First-principles data

* hydroxylated monoclinic HfO2(001), with 7.6 bridging OH per nm², N atom (in C8H25N4Sn; bonded to H, 2 C and Sn; donating an H bond to O) of reacted Sn(NMe2)4 (turned into C8H25N4Sn (with H from the slab, on Hf and O)), coverage 0.95 per nm²: PBEsol ΔSCF on r2SCAN+rVV10 geometries (remark: its lab check passed, but had no case like this; other products may be lower) N 1s BE (vs. E_vac of the adsorbate-free surface, one-point calibration to experiment) 404.91 eV